Simulation summary

Sc3Ti3Ru2Al4 [I4/mmm], +2.25% shear strain between [100] and [001] by PET-MAD-S 1.6 (machine-learned potential) -> energy relative to the unstrained cell 2.114 meV/atom, shear stress 1.826 GPa